With r2SCAN meta-GGA, we obtain for a neutral tin-site vacancy in Cr2Ni9Sn (space group P4/mmm, No. 123) (48-site supercell, all Δμ = 0 relative to the elemental phases) an E_f of 2.52 eV.
Calculations on a neutral copper antisite on the silver site in Rb2AgCuBr4Cl2 (space group I4/mmm, No. 139) (40-site supercell, all Δμ = 0 relative to the elemental phases) with r2SCAN meta-GGA yield an E_f of -0.25 eV.
With DFT (PBEsol), we obtain for a neutral Pt vacancy in Y4PtAl3 (space group Pmm2) (32-atom cell, from the pure elements) an E_f of 3.31 eV.
Calculations on a neutral niobium antisite on the titanium site (site 2 of 2) in Ti4TaNb3C8 (space group C2/m, No. 12) (48-site supercell, all Δμ = 0 relative to the elemental phases) with BEEF-vdW (remark: doubtful: it includes the strain energy of another functional's geometry) yield an E_f of 0.67 eV.
Calculations on a neutral Ga-on-P antisite in Ga3AlPAs3 (space group P3m1) (32-atom cell, from the pure elements) with SevenNet-l3i5+D3(BJ) (machine-learned potential) yield an E_f of 1.58 eV.
With DFT-LDA, we obtain for a neutral manganese antisite on the platinum site (5-fold site) in Ba2MnPt3Sn4 (space group P-4m2, No. 115) (30-site supercell, all Δμ = 0 relative to the elemental phases) (remark: doubtful: it includes the strain energy of another functional's geometry) an E_f of 2.39 eV.
Calculations on a neutral titanium-site vacancy in Ti4MoIr3 (space group I4/mmm, No. 139) (32-site supercell, all Δμ = 0 relative to the elemental phases) with PET-OMAD-S (machine-learned potential) yield an E_f of 3.10 eV.
Calculations on a neutral rhodium-site vacancy in Rh2Cu5 (space group P-1, No. 2) (28-atom simulation cell, Cu-rich chemical potentials) with DFT (PBEsol) yield an E_f of 1.28 eV.
With r2SCAN+rVV10, we obtain for a neutral O vacancy (site 8 of 8) in MgZn7O8 (space group Cm) (32-atom cell, from the pure elements) an E_f of 4.28 eV.
Calculations on a neutral palladium-site vacancy in Y3Pd2Si3 (space group P21/m, No. 11) (32-site supercell, all Δμ = 0 relative to the elemental phases) with DFT-LDA (remark: doubtful: it includes the strain energy of another functional's geometry) yield an E_f of 2.83 eV.
With DFT (PBEsol), we obtain for a neutral carbon-site vacancy (site 1 of 2) in Hf4C3Sb (space group P63/mmc, No. 194) (48-site supercell, all Δμ = 0 relative to the elemental phases) (remark: doubtful) an E_f of 1.73 eV.
Calculations on a neutral zinc-site vacancy in Cs4CdZnPb2 (space group C2/m, No. 12) (32-site supercell, all Δμ = 0 relative to the elemental phases) with r2SCAN meta-GGA yield an E_f of 0.83 eV.
With r2SCAN+SOC, we obtain for a neutral copper-site vacancy in Pd5Cu2Sb (space group C2/m, No. 12) (32-site supercell, all Δμ = 0 relative to the elemental phases) (remark: doubtful: it includes the strain energy of another functional's geometry) an E_f of 1.07 eV.
With HSE06 hybrid DFT, we obtain for a neutral Ca-on-Mg antisite in CaMg2Zn9 (space group C2/m) (36-atom cell, from the pure elements) (remark: doubtful: it includes the strain energy of another functional's geometry) an E_f of 0.03 eV.
Calculations on a neutral Ag vacancy (12-fold site) in Ca6Ag16N (space group Im-3m) (46-atom cell, from the pure elements) with DFT (PBEsol) yield an E_f of 1.01 eV.
With SevenNet-l3i5+D3(BJ) (machine-learned potential), we obtain for a neutral iodine antisite on the chlorine site in NbSe2ICl (space group P-1, No. 2) (30-site supercell, all Δμ = 0 relative to the elemental phases) an E_f of 0.76 eV.